According to DFT-PBEsol, Cu at the coincidence interface of Mo(110) with N-terminated wurtzite AlN(000-1) (one solute atom per 0.84 nm², matched at 6:5 surface cells, rotated by 19.5°, AlN strained by 1.4% and -0.6%) (remark: not checked against measurements; an idealized interface, with no sites tried inside the AlN) has a solute segregation energy to the lowest-energy site from a substitutional site in bulk Mo (negative if bound) of -0.81 eV. According to PBEsol on rescaled r²SCAN geometries, the chlorine interstitial (Cl<sub>i</sub>) in cubic gold in Fm-3m, No. 225 (most stable site, Cl taken from HCl with release of H2) (remark: not checked against measurements; the small cell strains the interstitial, raising its energy) has a heat of solution without zero-point correction of 4.27 eV and an E<sub>sol</sub> incl. r2SCAN ZPE of 4.27 eV.